Calculated properties

Crystal; Symmetry; Theory; Remark; Result
Ag3In; No. 187; PET-OMAD-S (machine-learned potential); -; "C44 33.82 GPa; isotropic Poisson ratio (VRH) 0.358; longitudinal wave velocity of the polycrystalline aggregate 3.557 km/s; polycrystalline shear wave velocity 1.674 km/s; Debye characteristic temperature from elastic data 213.4 K"
Y2GaSi2; No. 127; HSE; -; "C44 79.82 GPa; isotropic Poisson ratio (VRH) 0.213; longitudinal wave velocity of the polycrystalline aggregate 5.486 km/s; polycrystalline shear wave velocity 3.315 km/s; Debye characteristic temperature from elastic data 399.1 K"
Ta4W5; No. 164; EAM (force field); -; "C44 101.9 GPa; isotropic Poisson ratio (VRH) 0.307; longitudinal wave velocity of the polycrystalline aggregate 4.665 km/s; polycrystalline shear wave velocity 2.460 km/s; Debye characteristic temperature from elastic data 320.4 K"
FeCo4Pd; P3m1; SevenNet-l3i5 (machine-learned potential); -; "C44 64.15 GPa; isotropic Poisson ratio (VRH) 0.350; longitudinal wave velocity of the polycrystalline aggregate 5.524 km/s; polycrystalline shear wave velocity 2.653 km/s; Debye characteristic temperature from elastic data 387.3 K"
Sr2PtCuAs2; P-6m2; PET-MAD-S 1.6 (machine-learned potential); -; "C44 30.64 GPa; isotropic Poisson ratio (VRH) 0.280; longitudinal wave velocity of the polycrystalline aggregate 3.936 km/s; polycrystalline shear wave velocity 2.177 km/s; Debye characteristic temperature from elastic data 253.2 K"
Ti2N (dititanium nitride); No. 164; HSE12s; doubtful: the cell is unstable against strain in DFT; "C44 51.21 GPa; isotropic Poisson ratio (VRH) 0.298; longitudinal wave velocity of the polycrystalline aggregate 8.230 km/s; polycrystalline shear wave velocity 4.413 km/s; Debye characteristic temperature from elastic data 639.8 K"
Na4BaP2; No. 166; PET-MAD-S 1.6 (machine-learned potential); -; "C44 17.34 GPa; isotropic Poisson ratio (VRH) 0.226; longitudinal wave velocity of the polycrystalline aggregate 4.638 km/s; polycrystalline shear wave velocity 2.760 km/s; Debye characteristic temperature from elastic data 310.1 K"
Ga5P2As2Sb; No. 160; GGA-PBEsol; -; "C44 36.99 GPa; isotropic Poisson ratio (VRH) 0.254; Vickers hardness (empirical model) 6.098 GPa; longitudinal wave velocity of the polycrystalline aggregate 4.960 km/s; polycrystalline shear wave velocity 2.847 km/s; Debye characteristic temperature from elastic data 332.3 K"
BaSrAg2P2; P-3m1; GGA-PBEsol; -; "C44 34.73 GPa; isotropic Poisson ratio (VRH) 0.242; longitudinal wave velocity of the polycrystalline aggregate 4.382 km/s; polycrystalline shear wave velocity 2.555 km/s; Debye characteristic temperature from elastic data 293.6 K"
Hf2PdN; No. 166; PET-OMat-S (machine-learned potential); -; "C44 54.45 GPa; isotropic Poisson ratio (VRH) 0.327; longitudinal wave velocity of the polycrystalline aggregate 4.490 km/s; polycrystalline shear wave velocity 2.277 km/s; Debye characteristic temperature from elastic data 305.5 K"
LuRuZn2; No. 139; PET-OMAD-S (machine-learned potential); -; "C44 67.93 GPa; isotropic Poisson ratio (VRH) 0.364; longitudinal wave velocity of the polycrystalline aggregate 4.165 km/s; polycrystalline shear wave velocity 1.928 km/s; Debye characteristic temperature from elastic data 257.9 K"
MgTiPt6; No. 123; SevenNet-0 (machine-learned potential); -; "C44 53.58 GPa; isotropic Poisson ratio (VRH) 0.379; longitudinal wave velocity of the polycrystalline aggregate 3.876 km/s; polycrystalline shear wave velocity 1.710 km/s; Debye characteristic temperature from elastic data 230.3 K"
CaAlSbO; No. 186; PET-MAD-S 1.6+D3(BJ) (machine-learned potential); -; "C44 36.82 GPa; isotropic Poisson ratio (VRH) 0.252; longitudinal wave velocity of the polycrystalline aggregate 5.252 km/s; polycrystalline shear wave velocity 3.026 km/s; Debye characteristic temperature from elastic data 362.9 K"
ScAu4Zn3; No. 123; PET-OMAD-S (machine-learned potential); -; "C44 45.70 GPa; isotropic Poisson ratio (VRH) 0.405; longitudinal wave velocity of the polycrystalline aggregate 3.417 km/s; polycrystalline shear wave velocity 1.366 km/s; Debye characteristic temperature from elastic data 182.1 K"
InGa3P3Bi; R3m; PET-OMAD-S (machine-learned potential); -; "C44 24.51 GPa; isotropic Poisson ratio (VRH) 0.310; longitudinal wave velocity of the polycrystalline aggregate 4.232 km/s; polycrystalline shear wave velocity 2.221 km/s; Debye characteristic temperature from elastic data 256.4 K"
Zr3AgZn2; No. 99; MACE-MPA-0 (machine-learned potential); -; "C44 57.19 GPa; isotropic Poisson ratio (VRH) 0.333; longitudinal wave velocity of the polycrystalline aggregate 4.287 km/s; polycrystalline shear wave velocity 2.145 km/s; Debye characteristic temperature from elastic data 267.1 K"